Crystal, Symmetry, System, Method, Remark, Result
MgAg2SiTe4, "Aem2, no. 39", -, SevenNet-0 (machine-learned potential), -, atomic volume 32.3 Å3/atom
ordered Hf0.75Ti0.25O2, "P-4m2, no. 115", on the lattice of Hf3ZrO8, DFT-PBEsol, -, average nearest-neighbor distance ⟨dNN⟩ 2.029 Å; average Ti-site bond length (4 nearest neighbors) 1.994 Å
CsCl-type CoFe, -, -, MEAM (force field), without LO-TO splitting, maximum zone-center phonon frequency (no LO-TO splitting) 287 1/cm
CSi9, "Imm2, no. 44", -, GFN1-xTB (tight binding), -, incompressibility 96 GPa
YMnCo, Imma, +1% biaxial strain in the (001) plane, DFT-PBEsol, -, a-axis lattice constant 5.116 Å; b 5.250 Å; c 6.847 Å; density 7.323 g/cm³; average nearest-neighbor distance ⟨dNN⟩ 2.625 Å; minimum first-shell coordination distance d_min of Co 2.508 Å
AuNiPdSn, "P3m1, no. 156", -1% biaxial strain in the (11-20) plane, PET-OMat-S (machine-learned potential), -, atomic volume 18.5 Å3/atom
CdBe2N2, "P-3m1, no. 164", on the lattice of MgBe2N2, DFT-PBEsol, -, hole effective mass mh* harmonically averaged over directions 0.557 m_e
MnCo8Ni, "P3m1, no. 156", -, PET-OMat-S (machine-learned potential), without LO-TO splitting, maximum zone-center phonon frequency (no LO-TO splitting) 275 1/cm
Li2PdO2, "Immm, no. 71", -, DFT-PBE, -, longest O–neighbour distance in the first coordination sphere 2.059 Å
ordered Ga0.8Al0.2N, "C2/m, no. 12", -, DFT-PBE, -, density 6.576 g/cm³; average nearest-neighbor distance ⟨dNN⟩ 2.095 Å; a-axis lattice constant 9.930 Å; b 2.993 Å; c 7.337 Å; angle β between the conventional lattice vectors a and c 119.5 °
PbCd2SSe2, "P-3m1, no. 164", +1.2% biaxial strain in the (0001) plane, WC, -, strain energy 1.975 meV per atom; mean in-plane stress σ∥ (positive = tensile) 1.122 GPa
ordered Al0.25Ga0.75N, "P3m1, no. 156", -, DFT-PBE, -, hole effective mass mh* harmonically averaged over directions 0.549 m_e